DFT results

r2SCAN predicts that CaPd3S4 (Pm-3n) has an E_form of -0.93 eV/atom.
r2SCAN gives tetragonal Ga3K (I-4m2) an E_form of -0.23 eV/atom.
HSE06 gives monoclinic Mg3S2O10H2 (C2/m) an E_form of -1.98 eV/atom.
r2SCAN gives tetragonal Zn2Pt3OsMn2 (P4/mmm) an E_form of -0.48 eV/atom.
r2SCAN+D4 gives triclinic C3O3N3Cl3 (P1) an E_form of -0.30 eV/atom.
r2SCAN gives tetragonal Pt2RhFeMn2 (P4/nmm) an E_form of -0.54 eV/atom.
r2SCAN+rVV10 gives ThI2Br2 (Imma) an E_form of -1.67 eV/atom.
r2SCAN+U gives rhombohedral TiKO2 (R-3m) an E_form of -2.64 eV/atom.
r2SCAN+rVV10 gives rhombohedral Cd2Ca2P2Te (R-3m) an E_form of -1.05 eV/atom.
r2SCAN+rVV10 predicts that rhombohedral TcAuAgI6 (R3) has an E_form of -0.16 eV/atom.
r2SCAN gives orthorhombic TaScB4 (Pmmm) an E_form of -0.94 eV/atom.
r2SCAN gives monoclinic LiMn2O6H3 (Cm) an E_form of -1.71 eV/atom.
HSE06+D3 predicts that 1T-GeS2 (no spin) has an E_form of -0.31 eV/atom. Measurements on GeS2 (phase not stated) find a formation enthalpy of -125.4 kJ/mol, or -0.4332 eV/atom (298 K).
r2SCAN+U predicts that β-U3O8 has an E_form of -3.37 eV/atom. As measured, U3O8 (Amm2) has a formation enthalpy of -3536 kJ/mol (298 K, combustion calorimetry).
r2SCAN+D4 gives orthorhombic ZrI3 (Cmcm) an E_form of -1.09 eV/atom. As measured, ZrI3 (phase not stated) has a formation enthalpy of -397.48 kJ/mol (298 K).
r2SCAN predicts that monoclinic Ag2CsF7 (C2/c) (no spin) has an E_form of -1.63 eV/atom.